{"formula": "tetragonal MgMn₂Rh₃", "sg": "P4/mmm", "xc": "DFT-PBEsol", "C13 [GPa]": 143.0, "C33 [GPa]": 204.7, "C44 [GPa]": 105.5, "maximum local spin moment [Bohr magnetons]": 3.242, "νH": 0.311, "longitudinal sound velocity vl (polycrystalline) [km s⁻¹]": 5.507}
{"formula": "tetragonal CsLiMgS₂", "sg": "I4̄m2", "xc": "DFT-PBEsol", "C13 [GPa]": 15.66, "C33 [GPa]": 41.27, "C44 [GPa]": 13.26, "νH": 0.237, "longitudinal sound velocity vl (polycrystalline) [km s⁻¹]": 4.060, "speed of sound (shear waves, polycrystal) [km s⁻¹]": 2.385}
{"formula": "trigonal HgGaTeI", "sg": "P3m1", "xc": "rVV10", "C13 [GPa]": 15.46, "C33 [GPa]": 34.09, "C44 [GPa]": 10.71, "νH": 0.286}
{"formula": "rhombohedral Pt₂CuZn", "sg": "R3̄m", "xc": "DFT-PBEsol", "C13 [GPa]": 161.5, "C33 [GPa]": 335.6, "C44 [GPa]": 61.76, "νH": 0.349, "longitudinal sound velocity vl (polycrystalline) [km s⁻¹]": 4.445, "speed of sound (shear waves, polycrystal) [km s⁻¹]": 2.143}
{"formula": "AlGeP", "sg": "P3m1", "xc": "DFT-PBEsol", "C13 [GPa]": 39.63, "C33 [GPa]": 160.5, "C44 [GPa]": 40.15, "νH": 0.257, "estimated Vickers hardness (empirical correlation) [GPa]": 7.015, "longitudinal sound velocity vl (polycrystalline) [km s⁻¹]": 6.487}
{"formula": "tetragonal Al₂AsSb", "sg": "I4̄2d", "xc": "DFT-PBEsol", "C13 [GPa]": 46.94, "C33 [GPa]": 92.07, "C44 [GPa]": 43.53, "νH": 0.271, "estimated Vickers hardness (empirical correlation) [GPa]": 5.076}
{"formula": "tetragonal Ni₇Al", "sg": "I4/mmm", "xc": "DFT-PBEsol", "C13 [GPa]": 178.3, "C33 [GPa]": 298.8, "C44 [GPa]": 143.6, "maximum local spin moment [Bohr magnetons]": 0.494, "νH": 0.299, "longitudinal sound velocity vl (polycrystalline) [km s⁻¹]": 6.404}
{"formula": "tetragonal MgPd₂Zn", "sg": "P4/mmm", "xc": "DFT-PBEsol", "C13 [GPa]": 119.0, "C33 [GPa]": 144.8, "C44 [GPa]": 81.07, "νH": 0.333, "longitudinal sound velocity vl (polycrystalline) [km s⁻¹]": 4.773, "speed of sound (shear waves, polycrystal) [km s⁻¹]": 2.389}